Computed values

a-SiO2 slab with 4.1 surface OH per nm², reaction O-H* + Hf(NO3)4 → O-Hf(NO3)3* + HNO3 at a full inhibitor layer of bis(dimethylamino)dimethylsilane (bound by SiMe2(NMe2)2 + H* → SiC4H12N* + C2H7N; 2.1 per nm²), less one molecule per cell,, 1.45 nm² surface unit cell, gas-phase pressure of 10 Pa | transition-state theory on r²SCAN+rVV10 (remark: not checked against measurements; one patch of a glass that a learned potential made; the reference layer relaxed to a lower form; the slab has a lower form; with estimated vibrations) | log10(net TOF / s⁻¹) at 150 °C, without competing reactions: 2.1 | log10(net TOF / s⁻¹) at 250 °C, without competing reactions: 2.1 | log10(net TOF / s⁻¹) at 350 °C, without competing reactions: 1.8